Simulation summary

When an O atom (in C6O6W; bonded to C, and to Hf of the surface) of reacted W(CO)6 (turned into C6H2NO6W (with NH2 from the slab, on Hf)) on aminated m-HfO2(001) with 3.8 bridging NH2/nm² and 3.8 bridging OH/nm² (θ = 0.95 nm⁻²) is calculated with r²SCAN on r²SCAN+rVV10 geometries (remark: the surface is metastable, as it has a lower form; other products may be lower), the Bader atomic charge q(O) in the electronic ground state is -1.22 e, the O Bader charge (core-hole state, incl. hole charge) is -0.76 e and the number of electrons gained by the adsorbate on core-hole formation from Bader analysis, which overestimates the charge transfer is 0.14.
We ran HSE06 on rhenium substituting for zinc in zinc oxide (ZnO) (charge +3, spin 1, about C3v symmetry, nucleus: O with 1 Re at 1.86 Å and 3 Zn at 2.12 to 2.23 Å, 1.86 Å from the atom with the most spin, mean of 3 alike) and found that its ¹⁷O HFC principal value Aii (lowest in magnitude) is 4.17 MHz, its intermediate-magnitude principal value of the ¹⁷O hyperfine tensor is 6.51 MHz, its principal component of A(¹⁷O) with the largest absolute value is -18.9 MHz and its core spin-polarisation contribution to A_iso(¹⁷O) is 4.15 MHz.
When Cr on Si's site in Si2N2O [Cmc21] (net spin 3 μB at charge -3 and 4 μB at charge -4) is calculated with HSE06 (remark: one charge is never the lowest (negative U); the same atoms are lower as another defect; the spin is unsure; an unsure charge correction), the configuration coordinate displacement ΔQ for the -3/-4 transition is 1.63 amu^½ Å and the maximum atomic displacement between charge states -3 and -4 is 0.14 Å.
When Nb on Zr's site in monoclinic ZrO2 [P21/c] (net spin 0 μB at charge +1 and 1 μB at charge 0) is calculated with HISS (remark: such values missed their lab check), the E(q = +1, Req of q = 0) − E(q = +1, Req of q = +1) is 0.99 eV, the Huang–Rhys factor S for relaxation in charge state +1 from the geometry of charge state 0 is 14, the effective phonon energy ħΩ in charge state +1, along the +1/0 configuration coordinate is 64 meV, the E(q = 0, Req of q = +1) − E(q = 0, Req of q = 0) is 1.01 eV, the Huang–Rhys factor S for relaxation in charge state 0 from the geometry of charge state +1 is 15 and the effective phonon energy ħΩ in charge state 0, along the +1/0 configuration coordinate is 62 meV.
When initially clean Pd(111) after adsorption of 15.3 Br atoms per nm² (0.79 nm² slab cell) is calculated with r²SCAN+rVV10 (remark: a rebuilt layer, which a real surface needn't reach; its electronic state is in doubt; r2SCAN+rVV10's magnetism here may be an artefact), the ⟨q_Bader⟩ before modification, surface Pd sites taking up 2 added Br is -0.04 e, the Q_Bader (mean, after modification) of surface Pd bonded to 2 added Br is 0.15 e, the average initial length of the Pd–Pd back bonds left unbroken by the modification, for surface Pd atoms that bond to 2 added Br is 2.755 Å and the post-modification average Pd–Pd back-bond distance (unbroken bonds) at surface Pd sites with 2 added Br is 2.770 Å.
We ran harmonic transition-state theory on RPBE//rev-vdW-DF2 on O3(ads) → O2(ads) + O(ads) on Ir(111) with 1.9 nm⁻² of preadsorbed hexafluoroacetylacetonate (1.61 nm² cell, hfac: hexafluoroacetylacetonate) (remark: no saddle, as the path falls straight to the products) and found that its log10 of the reverse rate constant in s⁻¹ at 300 °C, per site at unit coverages is -5.4 and its base-10 logarithm of the reaction probability per incident gas molecule at 300 °C, if not blocked by the layer is 0.0.
When an unsupported 6-cation-layer (001) slab cleaved from ferroelectric o-Hf0.5Zr0.5O2 (Pca21) (c as the polar axis, Hf layers alternating with Zr layers, 26 Å² surface cell with 1 H⁺ bound to the negative side and 1 OH⁻ to the positive side) is calculated with HSE06 on r²SCAN+rVV10 geometries (remark: not checked against measurements; rough, as the bare film leaves this phase), the formation energy per pair of surface charges from the clean film and H2O (negative when energetically favoured) is -0.327 eV.
We ran r²SCAN+rVV10//rev-vdW-DF2 on the reaction Mo(PhEt)2* → Mo(cyclo[C(CHCH3)CHCHCHCHCH])(PhEt)* + H* on Mo(321) precovered with 7.8 O per nm² (1.67 nm² cell, PhEt: ethylbenzene) (remark: the same calculation in rev-vdW-DF2 missed its lab check on clean surfaces' barriers; it binds differently on the clean surface) and found that its coverage-induced shift of the transition-state energy from its clean-surface value, both relative to the gas phase is 3.43 eV.